First-principles data

Formula & Symmetry & Case & Method & Energy relative to the unstrained cell [meV/atom] & Mean in-plane stress, positive in tension [GPa] \\
\hline
Ba3Sb2O8 & R-3m & -2.4% biaxial strain in the (0001) plane & r²SCAN & 7.065 & -2.803 \\